First-principles data

We ran rev-vdW-DF2 on CH₂CH₂OH on EtCp-precovered Ir(111) (1.9 EtCp/nm²) (in-plane cell area 1.61 nm²) and found that its shortest interfacial C–Ir bond, adsorbate C to surface Ir is 2.12 angstrom, its shortest interfacial O–Ir bond, adsorbate O to surface Ir is 2.30 angstrom, its longest intra-adsorbate C-H bond length is 1.11 angstrom, its C–C bond length in the adsorbate is 1.51 angstrom, its internal C-O bond length of the adsorbate is 1.46 angstrom and its internal O-H bond length of the adsorbate is 0.99 angstrom.